DFT results

[r2SCAN+rVV10] MgAl₂O₄ with an amorphous structure, reaction Al-O + H2O → Al-OH + H-O of one molecule with one Al-O bond, at one 1.78 Å bond picked as typical, with the attacked Al bonded to 4 O, and the leaving O to 3 Al at angles of 112° and 117° to the bond, with the molecule beside it, before it reacts (remark: a learned potential made the glass; other bonds change too): distance between the attacked Al and the leaving O = 1.77 Å, interatomic distance from the attacked Al center to the O of the reacting molecule = 2.86 Å, internuclear distance r from the transferred H to the O of the attacking molecule = 0.98 Å, O···H distance (leaving atom to transferred atom) = 2.99 Å
[LC-ωPBE-D3(BJ)/SMD//B3LYP-D4] aqueous Si-N acid hydrolysis of Si(NH₂)₃-NH₂ (SiN cluster model) with H₃O⁺, 3 further explicit waters, etchant at 1 mol/L, associative path (remark: this method missed its lab check): ΔG(separated reactants → reactant complex) at 25 °C = -30.6 kJ/mol, Gibbs free energy of the first transition state (Si-O bond formation) relative to the separated reactants at 25 °C = -3.6 kJ/mol, G(first intermediate, adduct) − G(separated reactants) at 25 °C = -21.5 kJ/mol, ΔG(TS2, 3 H transfers) vs. separated reactants at 25 °C = -11.6 kJ/mol, relative free energy at 25 °C of the adduct formed as the second intermediate, with the sum of the isolated reactants set to zero = -94.7 kJ/mol, free energy of the third transition state (Si-N bond breaking) with respect to the isolated reactants at 25 °C = -49.9 kJ/mol
[DD-PBE0] O at an interstitial site in amorphous In-Ga-Zn oxide (In:Ga:Zn = 2:1:2 at. ratio), at a site where it rests at charge 0 as a peroxide ion, with O bonded to Zn at 1.99 Å, Zn at 2.05 Å, and O bonded to Ga at 2.10 Å, In at 2.24 Å, Zn at 2.25 Å (remark: a learned potential made the glass; not checked against measurements, and a related check on crystals missed; a single hole may be bound too weakly; one site in one model): effective U parameter (correlation energy) = -1.12 eV
[ωB97M-V//ωB97X-D3(BJ)] the gas-phase dissociative electron attachment e⁻ + GeH3(iPr) → GeH3 + iPr⁻ (remark: not checked against measurements): thermochemical threshold at 0 K = 3.29 eV
[r2SCAN+rVV10] amorphous Al2O3 with 7.2 OH per nm², reaction O-H* + Mo(NMe2)4 → O-Mo(NMe2)3* + HNMe2 (Mo(NMe2)4 = tetrakis(dimethylamido)molybdenum) at a full inhibitor layer of aniline (bound by aniline + OH* → C6H6N* + H2O; 4.5 per nm²), less one molecule per cell,, 1.11 nm² cell (remark: not checked against measurements; from a constrained structure, not a true saddle; one patch of a glass that a learned potential made; the slab has a lower form): energy of the transition state with respect to the separated reactants = 4.21 eV, activation barrier from the adsorbed state = 4.90 eV, transition-state destabilization by the inhibitor (positive if raised), inhibited minus uninhibited surface at their respective best sites = 5.35 eV
[HSE06] Ti substituting for N in free-standing single-layer h-BN (remark: the same atoms are lower as another defect; depends on the cell's size; not checked against measurements): formation energy when neutral (from hcp Ti and N2 gas) = 9.62 eV
[LDA] (Be, Ge)-codoped w-GaN with Be on 8.33% and Ge on 8.33% of cation sites, stress-free, one quasi-random Ga40Be4Ge4N48 cell, single domain (remark: the same calculation in r2SCAN+rVV10 missed its lab check): piezoelectric coefficient d33 = 2.4 pm/V, piezoelectric coefficient d31 = -1.3 pm/V, piezoelectric coefficient d15 = -2.9 pm/V, d33,f of a substrate-clamped film along the c axis = 1.78 pm/V
[r2SCAN+rVV10] one Ni atom on free-standing pristine monolayer 1H-WSe2, where it lands, in a periodic sheet of 81 atoms: highest occupied molecular orbital (HOMO) energy with respect to the vacuum on the atom's side of the sheet = -5.13 eV, lowest unoccupied molecular orbital (LUMO) energy with respect to the vacuum on the atom's side of the sheet = -3.55 eV